Calculated properties

* cinnabar-type mercury selenide (P3121, trigonal), +1.5% biaxial strain in the (10-10) plane: MACE-MPA-0 (machine-learned potential) elastic strain energy 0.361 meV per atom, mean biaxial stress (tension positive) 0.082 GPa
* Ba3GeO5 (I4/mcm), +0.5% biaxial strain in the (001) plane: DFT-PBE elastic strain energy 0.193 meV per atom, mean biaxial stress (tension positive) 0.424 GPa
* theta-alumina, -2% biaxial strain in the (001) plane: rigid-ion Morse (force field) elastic strain energy 6.329 meV per atom, mean biaxial stress (tension positive) -5.158 GPa
* FeCo4Ni3 (P3m1), +1.8% shear strain between [11-20] and [1-100]: MEAM (force field) elastic strain energy 0.985 meV per atom, τ 1.577 GPa
* ordered Zr0.25Ti0.75O2 (C222, orthorhombic), -1.5% uniaxial strain along [001]: rigid-ion Morse (force field) elastic strain energy 1.886 meV per atom, longitudinal stress in uniaxial tension (+) or compression (−) -3.348 GPa
* h-boron nitride (P63/mmc, hexagonal), -1.5% biaxial strain in the (0001) plane, other dimensions held: DFT (LDA) elastic strain energy 14.44 meV per atom, mean biaxial stress (tension positive) -18.24 GPa
* ordered Al0.5Ga1.5NP (P3m1, trigonal), +0.8% biaxial strain in the (0001) plane: PET-OMat-S (machine-learned potential) elastic strain energy 1.269 meV per atom, mean biaxial stress (tension positive) 1.560 GPa
* cubic GaMn3 (Fm-3m, cubic), +3% uniaxial strain along [110]: MACE-MPA-0 (machine-learned potential) elastic strain energy 5.313 meV per atom, longitudinal stress in uniaxial tension (+) or compression (−) 4.846 GPa
* PtRbCsI6 (F-43m, cubic), -1.6% biaxial strain in the (111) plane: CHGNet 0.3.0 (machine-learned potential) elastic strain energy 0.922 meV per atom, mean biaxial stress (tension positive) -0.241 GPa
* NbLaBa2O6 (C2/m, monoclinic), +2% biaxial strain in the (100) plane: DFT-PBE elastic strain energy 9.295 meV per atom, mean biaxial stress (tension positive) 4.553 GPa
* ordered In0.5Ga0.25Al0.25N (Pm, monoclinic), +3% biaxial strain in the (010) plane, other dimensions held: DFT-PBE elastic strain energy 25.66 meV per atom, mean biaxial stress (tension positive) 9.583 GPa
* ZrGeO4 (I-4m2), +4.5% biaxial strain in the (110) plane: DFT (LDA) elastic strain energy 32.96 meV per atom, mean biaxial stress (tension positive) 9.641 GPa
* Ba2LaAg3O6 (P4/mmm), +4.5% biaxial strain in the (110) plane, other dimensions held: DFT-PBEsol elastic strain energy 36.35 meV per atom, mean biaxial stress (tension positive) 6.961 GPa
* ordered MoS0.5Se1.5 (P3m1, trigonal), +1% biaxial strain in the (0001) plane: PET-OMAD-S+D3(BJ) (machine-learned potential) elastic strain energy 2.817 meV per atom, mean biaxial stress (tension positive) 2.438 GPa
* ordered Ge0.75Si0.25 (P-6m2, hexagonal), +3% uniaxial strain along [0001], other dimensions held: DFT-r2SCAN elastic strain energy 10.02 meV per atom, longitudinal stress in uniaxial tension (+) or compression (−) 4.995 GPa
* V2BiTaLi4O12 (R3, rhombohedral), +0.8% biaxial strain in the (0001) plane: optB88-vdW (remark: doubtful: it includes the strain energy of another functional's geometry) elastic strain energy -1.322 meV per atom
* molybdenum ditelluride, 2D sheet, +1.5% biaxial strain in its plane: Stillinger-Weber (force field) elastic strain energy 5.360 meV per atom, average in-plane stress (tensile positive) 1.500 N/m
* lithium aluminum hydride (P-43m, cubic), +1.5% biaxial strain in the (110) plane: MACE-MPA-0 (machine-learned potential) elastic strain energy 0.473 meV per atom, mean biaxial stress (tension positive) 0.458 GPa
* aluminum antimonide, +1.6% uniaxial strain along [110]: PET-MAD-S 1.6 (machine-learned potential) elastic strain energy 1.689 meV per atom, longitudinal stress in uniaxial tension (+) or compression (−) 1.148 GPa
* ordered W0.5Mo0.5O3 (P4mm, tetragonal), -1% biaxial strain in the (001) plane: DFT-r2SCAN elastic strain energy 3.863 meV per atom, mean biaxial stress (tension positive) -4.122 GPa
* ordered W0.5Mo0.5S2 (P-6m2, hexagonal), -2% biaxial strain in the (0001) plane: GFN1-xTB (tight binding) (remark: doubtful: it relaxed to a cell whose proportions differ from the given one's by over 8%) elastic strain energy 9.622 meV per atom, mean biaxial stress (tension positive) -4.604 GPa
* Al6GaN7 (R3m, rhombohedral), -1% biaxial strain in the (0001) plane: SevenNet-l3i5+D3(BJ) (machine-learned potential) elastic strain energy 3.281 meV per atom, mean biaxial stress (tension positive) -5.053 GPa
* GST (Cm, monoclinic), +3% biaxial strain in the (001) plane, other dimensions held: CHGNet 0.3.0 (machine-learned potential) elastic strain energy 7.028 meV per atom, mean biaxial stress (tension positive) 1.095 GPa
* ordered SnS0.5Se0.5 (Pmm2, orthorhombic), -1% biaxial strain in the (001) plane: DFT-PBE elastic strain energy 1.763 meV per atom, mean biaxial stress (tension positive) -1.002 GPa